First-principles data

one-shot HSE06 on r2SCAN+rVV10 orbitals and geometries predicts that a freestanding (111)-oriented ZrO2 thin film 5 cation layers thick, cut from the ferroelectric orthorhombic Pca2_1 phase (polar axis [001], positive face: F⁻ added, negative face: O → F, 1 each per 46 Å²) (remark: this method missed its lab check; the k-mesh can miss a band edge) has an ionization energy (IE) from the bulk VBM at the face with positive polarization charge of 8.28 eV and an E_vac − E_VBM(bulk) at the negative polar surface of 7.93 eV.

r2SCAN+rVV10 predicts that an unsaturated bond on a Si atom bonded to three N atoms, close to the interface of Si3N4 on the polar faces of GaN (5.1 Å into the amorphous Si3N4 from interface 2, the N face, (000-1), of GaN against Si3N4, total charge 0, reaction: Si• + HF → Si-F + H) (remark: one path at one site in one model; the start was held apart, and is no minimum; a higher saddle may be missing; more than one step, with one saddle converged; the path dips below its start; not checked against measurements) has an Ea,fwd of 0.18 eV.

r2SCAN ΔSCF on r2SCAN+rVV10 geometries predicts that a surface Co atom (bonded to H and 7 Si; 0.5 Å below the adsorbate-free surface's top heavy atom) beside reacted SiH4 (split into SiH3 (on Co) and H (on Co and Si)) on Si-terminated bare CoSi2(111) surface (outermost trilayer Si-Co-Si) (surface coverage 0.91 nm⁻²) (remark: its lab check passed, but had no case like this; other products may be lower) has a Co 2p3/2 core-level shift with respect to the substrate line of -0.11 eV, an initial-state component of the Co 2p3/2 binding energy shift with respect to the substrate line of 0.04 eV and a Co 2p3/2 core-level shift from the substrate line (final-state part only) of -0.15 eV.

r²SCAN predicts that N migration by the interstitial mechanism in Pd2Si (P-62m) (at the highest saddle for diffusion along [001], N next to 1 Si and 2 Pd, host Si displaced off the lattice sites) has a minimum N-Si distance of 1.66 Å, a minimum N-Pd distance of 2.12 Å and an off-centre distance of nitrogen from the closest ideal silicon site (vacated) of 1.12 Å.

transition-state theory on rev-vdW-DF2//r2SCAN+rVV10 (no better than guessing on published processes) gives the initial uptake of tetrakis(dimethylamido)molybdenum with no inhibitor on bare TiSi2(001) (C54 phase) vs OH-terminated amorphous SiO2 (4.1 groups/nm²) (precursor supplied at 10 Pa) (remark: this method missed its lab check on sticking probabilities; first steps on ideal surfaces, not a film's selectivity; one patch of a glass that a learned potential made; the slab has a lower form; this approach missed its lab check on selectivity; uptake on SiO2 may be too high; uptake on TiSi2(001) may be too high) a log10 of the uptake rate ratio, TiSi2(001) versus SiO2, 150 °C of 0.0, a log10 of the uptake rate ratio, TiSi2(001) versus SiO2, 250 °C of 0.0 and a log10 of the uptake rate ratio, TiSi2(001) versus SiO2, 350 °C of 0.0.

r²SCAN gives an O atom (bonded to 2 In and 2 Zn; 3.52 Å from the defect) at an O vacancy (charge +2; the missing O was bonded to 1 In, 2 Ga and 1 Zn; nearest metals Ga at 1.9 Å, Ga at 2.0 Å, Zn at 2.1 Å, In at 2.5 Å and Zn at 3.7 Å) in amorphous InGaZnO4 of low density (5.24 g/cm³) (remark: such values missed their lab check; a learned potential made the glass; includes a lasting rearrangement of the glass) a ¹⁷O quadrupole coupling constant (C_Q) of -4.10 MHz and a η (EFG) of 0.68.

PBEsol + Boltzmann transport with a constant mean free path predicts that YPdSn (Pnma) (structure optimized with r2SCAN, axes chosen so that c > a > b) (remark: the same calculation in r2SCAN missed its lab check; a component's sign depends on the scattering that is assumed) has a low-field Hall coefficient R0 for H ∥ a at T = 295 K of 5.82 ×10⁻¹⁰ m³/C, a low-field ordinary Hall constant at 295 K for a field applied along the b direction (positive if hole-like) of -0.402 ×10⁻¹⁰ m³/C, a low-field ordinary Hall coeff. (295 K, B ∥ c, n-type negative) of 3.54 ×10⁻¹⁰ m³/C and an orientation-averaged normal Hall coefficient at 295 K (low field, negative for n-type conduction) of 2.98 ×10⁻¹⁰ m³/C.

HSE06 gives In replacing Al in alpha-Al2O3 (q = -2, with off-site relaxation of the indium atom) a minimum principal value of the onsite force-constant tensor Φii of the indium atom of 8.0 eV/Å², an on-site IFC of In (intermediate axis) of 18.6 eV/Å² and an on-site force constant of In along the stiffest direction of 18.6 eV/Å².